When Ca2AsO3N (Pnma, orthorhombic) is calculated with HSE06, the calculated energy gap is 4.3 eV.
When intermetallic Nb3Tc (Fm-3m, cubic) is calculated with r²SCAN, the magnetic moment is 0.0 μ_B/atom.